DFT results

r²SCAN gives SrNi2Ir (space group Pmmn) a ρ × λ (worst axis) of 301 ×10⁻¹⁶ Ω m².
r2SCAN+U gives BaSrNiO4 (space group I4mm) a ρ × λ (worst axis) of 41.1 ×10⁻¹⁶ Ω m² and a charge-current spin polarization Pj of 100 %.
r²SCAN gives Ca2LaSn (space group P4/mmm) a ρ × λ (worst axis) of 39.3 ×10⁻¹⁶ Ω m².
r²SCAN predicts that AgAuZn6 (space group R-3) has a ρ × λ (worst axis) of 12.1 ×10⁻¹⁶ Ω m².
r²SCAN gives Pt8GaAl2 (space group Immm) a ρ × λ (worst axis) of 17.8 ×10⁻¹⁶ Ω m².
r²SCAN gives Sc3Ir2Zn3 (space group P-62m) a ρ × λ (worst axis) of 12.9 ×10⁻¹⁶ Ω m².
r2SCAN+rVV10 predicts that CaLaBiO (space group P4/nmm) has a ρ × λ (worst axis) of 151 ×10⁻¹⁶ Ω m².
r²SCAN predicts that BaPd4Ga4 (space group I4/m) has a ρ × λ (worst axis) of 21.3 ×10⁻¹⁶ Ω m².
r²SCAN gives ScNiRh4Ga2 (space group P4/mmm) a ρ × λ (worst axis) of 84.4 ×10⁻¹⁶ Ω m².
r²SCAN predicts that Ta2Co3Ni3 (space group Pmmm) has a ρ × λ (worst axis) of 25.6 ×10⁻¹⁶ Ω m² and a charge-current spin polarization Pj of -18 %.
r²SCAN predicts that LaPdAu2 (space group Cmcm) has a ρ × λ (worst axis) of 32.9 ×10⁻¹⁶ Ω m².
r²SCAN predicts that TiMoC2 (space group R3m) has a ρ × λ (worst axis) of 245 ×10⁻¹⁶ Ω m².
r²SCAN predicts that BaCaAg17 (space group R3m) has a ρ × λ (worst axis) of 21.5 ×10⁻¹⁶ Ω m².
r²SCAN gives Ir3Zn2 (space group R-3m) a ρ × λ (worst axis) of 40.9 ×10⁻¹⁶ Ω m².
r²SCAN predicts that SrPtGa3 (space group Cmcm) has a ρ × λ (worst axis) of 25.3 ×10⁻¹⁶ Ω m².
r²SCAN gives Cu5AuZn7 (space group Imm2) a ρ × λ (worst axis) of 13.8 ×10⁻¹⁶ Ω m².
r²SCAN predicts that La2RuInC (space group P4/mmm) has a ρ × λ (worst axis) of 19.3 ×10⁻¹⁶ Ω m².
r²SCAN predicts that SrMg2Ir (space group Cmcm) has a ρ × λ (worst axis) of 20.9 ×10⁻¹⁶ Ω m².
r²SCAN gives NbFeIrPt (space group I-4m2) a ρ × λ (worst axis) of 10.7 ×10⁻¹⁶ Ω m² and a charge-current spin polarization Pj of 3 %.
r²SCAN gives Ti7Rh (space group Immm) a ρ × λ (worst axis) of 26.1 ×10⁻¹⁶ Ω m².
r²SCAN predicts that ScRhAgAu (space group Pmmm) has a ρ × λ (worst axis) of 40.2 ×10⁻¹⁶ Ω m².
r²SCAN gives Sc8Co2Ru (space group C2/m) a ρ × λ (worst axis) of 44.0 ×10⁻¹⁶ Ω m².
r²SCAN predicts that Sc4CoSe (space group Pnma) has a ρ × λ (worst axis) of 98.3 ×10⁻¹⁶ Ω m².
r2SCAN+U gives Ca2CrReO6 (space group P21/c) a ρ × λ (worst axis) of 539 ×10⁻¹⁶ Ω m² and a charge-current spin polarization Pj of -100 %.
r²SCAN gives Sr2Zn3Sn (space group Fmmm) a ρ × λ (worst axis) of 46.3 ×10⁻¹⁶ Ω m².
r²SCAN gives Li4Cu3O6 (space group Cm) a ρ × λ (worst axis) of 925 ×10⁻¹⁶ Ω m² and a charge-current spin polarization Pj of 100 %.
r2SCAN+rVV10 gives Ba4InO (space group Cmcm) a ρ × λ (worst axis) of 414 ×10⁻¹⁶ Ω m² and a charge-current spin polarization Pj of 43 %.
r2SCAN+rVV10 gives SrCuBiAs (space group P4/nmm) a ρ × λ (worst axis) of 130 ×10⁻¹⁶ Ω m².
r²SCAN predicts that Sr3In2Al2 (space group C2/m) has a ρ × λ (worst axis) of 107 ×10⁻¹⁶ Ω m².
r2SCAN+rVV10 predicts that Y8BTe4Se3 (space group R-3m) has a ρ × λ (worst axis) of 56.5 ×10⁻¹⁶ Ω m².
r²SCAN predicts that ScPd5Al4 (space group P4/mmm) has a ρ × λ (worst axis) of 13.1 ×10⁻¹⁶ Ω m².
r²SCAN gives CrMnB2 (space group Amm2) a ρ × λ (worst axis) of 26.0 ×10⁻¹⁶ Ω m².